First-principles data

- CH2CHCO(a) → CHCHCO(a) + H(a) on the Rh(111) facet: rev-vdW-DF2 breaking C-H bond distance at the TS 1.57 Å, imaginary frequency of the transition state (magnitude, rigid slab) 791 cm-1, q_Bader(ads) at the TS -0.54 e, ZPE(TS) − ZPE(reactant state) -0.14 eV
- CH3CHCHC(a) → CH3CCHC(a) + H(a) on the Ru(10-15) facet: rev-vdW-DF2 breaking C-H bond distance at the TS 1.58 Å, imaginary frequency of the transition state (magnitude, rigid slab) 828 cm-1, q_Bader(ads) at the TS -0.76 e, ZPE(TS) − ZPE(reactant state) -0.12 eV
- the reaction CH2NH2* → CHNH2* + H* on Al/Ir-terminated IrAl(110): rev-vdW-DF2 breaking C-H bond distance at the TS 1.48 Å, imaginary frequency of the transition state (magnitude, rigid slab) 708 cm-1, q_Bader(ads) at the TS -0.39 e, ZPE(TS) − ZPE(reactant state) -0.14 eV
- reaction Sc(N(CH3)2)2* → Sc(CH3NCH2)(N(CH3)2)* + H* on Al/Sc-terminated Al3Sc(111): rev-vdW-DF2 breaking C-H bond distance at the TS 1.78 Å, imaginary frequency of the transition state (magnitude, rigid slab) 566 cm-1, q_Bader(ads) at the TS -0.41 e, ZPE(TS) − ZPE(reactant state) -0.18 eV
- elementary step CH3CH* + * → CH2CH* + H* on RuAl(100) with Al termination: rev-vdW-DF2 breaking C-H bond distance at the TS 1.77 Å, imaginary frequency of the transition state (magnitude, rigid slab) 631 cm-1, q_Bader(ads) at the TS -1.58 e, ZPE(TS) − ZPE(reactant state) -0.15 eV
- the reaction CH3CHCO* + O* → CH2CHCO* + OH* on Co(0001): rev-vdW-DF2 breaking C-H bond distance at the TS 1.50 Å, transition-state H–O distance for the bond being formed 1.27 Å, imaginary frequency of the transition state (magnitude, rigid slab) 1523 cm-1, q_Bader(ads) at the TS -1.48 e, ZPE(TS) − ZPE(reactant state) -0.19 eV
- elementary step C2H5* + * → CH3CH* + H* on Al3Ti(110) with Al termination: rev-vdW-DF2 breaking C-H bond distance at the TS 1.70 Å, imaginary frequency of the transition state (magnitude, rigid slab) 780 cm-1, q_Bader(ads) at the TS -1.72 e, ZPE(TS) − ZPE(reactant state) -0.19 eV
- reaction CoCp(CO)2* → Co(cyclo[CCHCHCHCH])(CO)2* + H* on Si-terminated CoSi2(111) precovered with 1.3 Co(Cp) per nm², surface cell area 1.49 nm²: rev-vdW-DF2 breaking C-H bond distance at the TS 1.72 Å, imaginary frequency of the transition state (magnitude, rigid slab) 793 cm-1, q_Bader(ads) at the TS -2.38 e, ZPE(TS) − ZPE(reactant state) -0.23 eV
- reaction Ni(dmap)2* → Ni(CH3N(CH2)CH2CH(CH3)O)(dmap)* + H* on Ni(111), dmap: 1-dimethylamino-2-propoxide: rev-vdW-DF2 breaking C-H bond distance at the TS 1.53 Å, imaginary frequency of the transition state (magnitude, rigid slab) 829 cm-1, q_Bader(ads) at the TS -0.35 e, ZPE(TS) − ZPE(reactant state) -0.19 eV
- dissociation of Mo(N(CH3)2)4* into Mo(CH3NCH2)(N(CH3)2)3* and H* on Mo(110) with 14.3 preadsorbed Si atoms per nm², surface cell area 1.75 nm²: rev-vdW-DF2 breaking C-H bond distance at the TS 1.73 Å, imaginary frequency of the transition state (magnitude, rigid slab) 204 cm-1, q_Bader(ads) at the TS 0.18 e, ZPE(TS) − ZPE(reactant state) -0.12 eV
- cyclo[CCH2CHCHCHCHCHCH](ads) → cyclo[CCHCHCHCHCHCHCH](ads) + H(ads) on the Al-terminated (001) surface of θ-CuAl2: rev-vdW-DF2 breaking C-H bond distance at the TS 1.65 Å, imaginary frequency of the transition state (magnitude, rigid slab) 633 cm-1, q_Bader(ads) at the TS -2.38 e, ZPE(TS) − ZPE(reactant state) -0.18 eV
- CCCH2CH(O)O(a) → CCCHCH(O)O(a) + H(a) on the W(110) facet: rev-vdW-DF2 breaking C-H bond distance at the TS 1.52 Å, imaginary frequency of the transition state (magnitude, rigid slab) 1014 cm-1, q_Bader(ads) at the TS -2.73 e, ZPE(TS) − ZPE(reactant state) -0.17 eV
- CH3N(C)CH2* dissociation to CH2N(C)CH2* + H* on Ni-terminated δ-Ni2Si(100) (cell axes ordered b < a < c): rev-vdW-DF2 breaking C-H bond distance at the TS 1.60 Å, imaginary frequency of the transition state (magnitude, rigid slab) 741 cm-1, q_Bader(ads) at the TS -0.63 e, ZPE(TS) − ZPE(reactant state) -0.13 eV
- CHCCH* → CHCC* + H* on the N-terminated ε-TaN(10-11) surface: rev-vdW-DF2 breaking C-H bond distance at the TS 1.63 Å, imaginary frequency of the transition state (magnitude, rigid slab) 776 cm-1, q_Bader(ads) at the TS -1.54 e, ZPE(TS) − ZPE(reactant state) -0.18 eV
- elementary step CHOH* + * → COH* + H* on Mo3Si(110) with Si termination: rev-vdW-DF2 breaking C-H bond distance at the TS 1.61 Å, imaginary frequency of the transition state (magnitude, rigid slab) 644 cm-1, q_Bader(ads) at the TS -1.11 e, ZPE(TS) − ZPE(reactant state) -0.15 eV
- the reaction CH3CHCH* → CH2CHCH* + H* on Si-terminated MnP-type RhSi(011) (axes b < a < c): rev-vdW-DF2 breaking C-H bond distance at the TS 1.69 Å, imaginary frequency of the transition state (magnitude, rigid slab) 557 cm-1, q_Bader(ads) at the TS -1.10 e, ZPE(TS) − ZPE(reactant state) -0.15 eV
- conversion of the ring species cyclo[CCCH2CH2CH(O)CHCH2CH2]* to cyclo[CCCH2CH2CCH(O)CH2CH2]* with release of H* onto Ir(211): rev-vdW-DF2 breaking C-H bond distance at the TS 1.44 Å, imaginary frequency of the transition state (magnitude, rigid slab) 654 cm-1, q_Bader(ads) at the TS -0.79 e, ZPE(TS) − ZPE(reactant state) -0.19 eV
- reaction iPr-dad* → CH3CH(CH3)NCHCNCH(CH3)CH3* + H* on Si-terminated NiSi2(111), iPr-dad: 1,4-diisopropyl-1,4-diazabutadiene: rev-vdW-DF2 breaking C-H bond distance at the TS 1.48 Å, imaginary frequency of the transition state (magnitude, rigid slab) 1061 cm-1, q_Bader(ads) at the TS -1.58 e, ZPE(TS) − ZPE(reactant state) -0.18 eV
- elementary step N(CH3)2* + * → CH3NCH2* + H* on C54-TiSi2(111) with Si termination: rev-vdW-DF2 breaking C-H bond distance at the TS 1.76 Å, imaginary frequency of the transition state (magnitude, rigid slab) 821 cm-1, q_Bader(ads) at the TS -1.12 e, ZPE(TS) − ZPE(reactant state) -0.17 eV
- the reaction cyclo[C(CH2CH3)CH2CH2CHCH]* → EtCpH* + H* on Ni/Si-terminated NiSi(010) (axes b < a < c), EtCpH: 1-ethylcyclopentadiene: rev-vdW-DF2 breaking C-H bond distance at the TS 1.46 Å, imaginary frequency of the transition state (magnitude, rigid slab) 792 cm-1, q_Bader(ads) at the TS -1.26 e, ZPE(TS) − ZPE(reactant state) -0.14 eV
- bond-breaking step that turns adsorbed CHC into adsorbed C2 plus hydrogen adatom on Al/Ni-terminated NiAl(110): rev-vdW-DF2 breaking C-H bond distance at the TS 1.44 Å, imaginary frequency of the transition state (magnitude, rigid slab) 863 cm-1, q_Bader(ads) at the TS -1.68 e, ZPE(TS) − ZPE(reactant state) -0.14 eV
- *CH3CH + *O → *CH2CH + *OH on Pt(111): rev-vdW-DF2 breaking C-H bond distance at the TS 1.37 Å, transition-state H–O distance for the bond being formed 1.28 Å, imaginary frequency of the transition state (magnitude, rigid slab) 1263 cm-1, q_Bader(ads) at the TS -0.46 e, ZPE(TS) − ZPE(reactant state) -0.13 eV
- bond-breaking step that turns adsorbed CH3CHC into adsorbed CH2CHC plus hydrogen adatom on Co/Si-terminated CoSi(100): rev-vdW-DF2 breaking C-H bond distance at the TS 1.56 Å, imaginary frequency of the transition state (magnitude, rigid slab) 757 cm-1, q_Bader(ads) at the TS -1.59 e, ZPE(TS) − ZPE(reactant state) -0.13 eV
- the reaction CH3CH(CH3)O* → CH3C(CH3)O* + H* on Cu(111): rev-vdW-DF2 breaking C-H bond distance at the TS 1.72 Å, imaginary frequency of the transition state (magnitude, rigid slab) 791 cm-1, q_Bader(ads) at the TS -0.48 e, ZPE(TS) − ZPE(reactant state) -0.21 eV